Simulation summary

Q: What does DFT-PBEsol give for ZrPtP (Pnma) (wavelength: 633, thickness: 10)?
A: The yellowness b* is 1, the chroma C* is 2, the share of sunlight that a flat surface absorbs is 48 %, the transmittance of daylight through a film 10 nm thick is 20 %, the width of the hyperbolic range of photon energy is 0.00 eV and the contrast of the reflectance between polarisations at 633 nm is 3 points.

Q: What does DFT-PBEsol give for Sr2CaHg2 (I4/mmm) (wavelength: 633, thickness: 10)?
A: The yellowness b* is 2, the chroma C* is 5, the share of sunlight that a flat surface absorbs is 32 %, the transmittance of daylight through a film 10 nm thick is 48 %, the width of the hyperbolic range of photon energy is 0.00 eV and the contrast of the reflectance between polarisations at 633 nm is 7 points.

Q: What does DFT-PBEsol give for K2Pt2B (#227) (wavelength: 633, thickness: 10)?
A: The yellowness b* is 8, the chroma C* is 9, the share of sunlight that a flat surface absorbs is 44 %, the transmittance of daylight through a film 10 nm thick is 49 %, the width of the hyperbolic range of photon energy is 0.00 eV and the contrast of the reflectance between polarisations at 633 nm is 0 points.

Q: What does DFT-PBEsol give for SrIrGe3 (#107) (wavelength: 532, thickness: 10)?
A: The yellowness b* is 2, the chroma C* is 5, the share of sunlight that a flat surface absorbs is 41 %, the transmittance of daylight through a film 10 nm thick is 31 %, the width of the hyperbolic range of photon energy is 0.00 eV and the contrast of the reflectance between polarisations at 532 nm is 3 points.